DFT results

Q: What does Stillinger-Weber (force field) give for monoclinic Cd2HgSe2Te [#8]?
A: The volume is 29.8 Å3/atom.

Q: What does DFT-r2SCAN give for hexagonal Mg6La2Ge3(10-10) surface [#189] (21.3-Å-thick slab)?
A: The mean nearest-neighbour distance is 2.779 Å, the distance between the top and bottom atomic planes of the slab is 19.62 Å and the minimum interatomic distance is 2.618 Å.

Q: What does DFT-r2SCAN give for orthorhombic K2Ni4TeSe3 [#38]?
A: The ΔE_f is -0.56 eV/atom.

Q: What does DFT-PBEsol give for the (001) face of tetragonal lithium hexafluorostannate (Li2SnF6) [#136] (4.6-Å-thick slab)?
A: The E_surf is 0.27 J/m².

Task: estimate the r2SCAN+rVV10 result for a Sn dopant on a Ga site in cubic Co7Ga [#225] (1/4 substitution).
Answer: substitution energy 1.15 eV

Task: estimate the PBEsol+DMFT result for orthorhombic Cu2FeGe3 [#65].
Answer: largest lasting magnetic moment of any d shell in the paramagnetic regime 0.534 μ_B, highest instantaneous on-site magnetic moment of the d electrons 1.781 μ_B and effective mass enhancement 1.366

Task: estimate the DFT-HSE06 result for tetragonal YZrZn2 [#123] (remark: doubtful: it includes the strain energy of another functional's geometry).
Answer: ΔE_f -0.31 eV/atom

Task: estimate the HSEsol result for orthorhombic Cu2GeS2Te(100) surface [#44] (3.9-Å-thick slab) (remark: doubtful: it includes the strain energy of another functional's geometry).
Answer: E_surf 0.34 J/m²

Task: estimate the DFT-HSE06 result for a Pd dopant on a Mo site in cubic Mo3Ir [#223] (1/24 substitution) (remark: doubtful: the cells may differ in a second way, such as a distortion that only some of them made, so their differences needn't come from the stated change).
Answer: substitution energy -0.40 eV

Task: estimate the DFT-r2SCAN result for a neutral Hg vacancy defect (site 2 of 2) in rhombohedral Cd4Hg2SSe5 [#146] (24-atom simulation cell, with respect to the elemental phases).
Answer: energy of formation 2.69 eV

Q: What does DFT-PBEsol give for a H dopant on an O site (site 3 of 4) in monoclinic monocalcium aluminate (CaAl2O4) [#11] (1/16 substitution)?
A: The total magnetization of the cell is 1 μ_B and the maximum atom-resolved spin moment is 0.100 μ_B.

Task: estimate the r2SCAN+D3(BJ)-ATM result for orthorhombic Sr2La2O5(001) surface [#64] (10.2-Å-thick slab).
Answer: ionization potential 3.97 eV

Task: estimate the DFT-r2SCAN result for an In dopant on a Ga site (site 4 of 6) in monoclinic Ga3AlN3As [#6] (1/12 substitution).
Answer: DOS near E_F (about ±0.4 eV) 0.043 states/eV per atom

Q: What does PET-OMat-S (machine-learned potential) give for hexagonal Ag3Zn3Al [#176]?
A: The G_VRH is 21.05 GPa, the Hill-averaged Young's modulus is 58.30 GPa, the elastic stiffness coefficient c11 is 107.8 GPa, the elastic stiffness coefficient c12 is 71.18 GPa, the elastic stiffness coefficient c13 is 74.73 GPa and the elastic stiffness coefficient c33 is 103.5 GPa.

Task: estimate the DFT-PBEsol result for monoclinic ZrPdGe(010) surface [#11] (3.9-Å-thick slab).
Answer: E_surf 2.01 J/m²

Task: estimate the DFT-r2SCAN result for Ba4Sr4Si3Ge [P-43m].
Answer: mixing energy relative to BaSrSi and BaSrGe in the F-43m structure -0.020 meV per atom

Task: estimate the BLYP result for a Se dopant on a B site in tetragonal Sc2TiRh5B2 [#127] (1/8 substitution).
Answer: DOS near E_F (about ±0.4 eV) 0.383 states/eV per atom

Q: What does HISS give for a neutral Pd vacancy defect (site 3 of 5) in tetragonal MgPd14In [#123] (32-atom host supercell)?
A: The DOS near E_F (about ±0.4 eV) is 0.687 states/eV per atom.

Q: What does DFT (LDA) give for a film with its surfaces parallel to the (110) planes of HfPt2Au (~12 Å thick, outermost Au replaced by Ag)?
A: The DOS near E_F (about ±0.2 eV) is 0.364 states/eV per atom.

Task: estimate the DFT-PBEsol result for the (010) surface of YbTaO4 [P2/c] (16.0 Å film).
Answer: E_surf 0.76 J/m²

Q: What does DFT-HSE06 give for orthorhombic ScNiGa2(010) surface [#63] (4.7-Å-thick slab) (remark: doubtful)?
A: The DOS near E_F (about ±0.2 eV) is 0.507 states/eV per atom.

Task: estimate the r2SCAN+D3(BJ) result for an Ag dopant on a Cu site in triclinic CuC4NH3I [#2] (1/4 substitution).
Answer: lattice parameter along the a axis 4.331 Å, cell length b 7.507 Å, lattice parameter c 9.040 Å, average distance from the dopant site to its nearest neighbor 2.274 Å and ΔV/V (per-atom volumes) 3.152 %

Q: What does DFT-r2SCAN give for tetragonal In3NSb2(100) surface [#119] (6.3-Å-thick slab)?
A: The E_surf is 0.43 J/m².

Q: What does DFT-r2SCAN give for monoclinic Ca8RhAg2(100) surface [#12] (8.7-Å-thick slab)?
A: The E_surf is 0.62 J/m².